Al_Si at the (101) twin boundary in C54 TiSi2, energetically preferred site, 0.80 nm² of boundary per solute atom, cell setting with a shortest and c longest / r²SCAN / closest Al-Si separation at the solute atom: 2.57 Å / closest Al-Ti separation at the solute atom: 2.62 Å / Bader charge of the Al solute: 1.09 e / Voronoi volume VV of solute Al: 14.0 Å³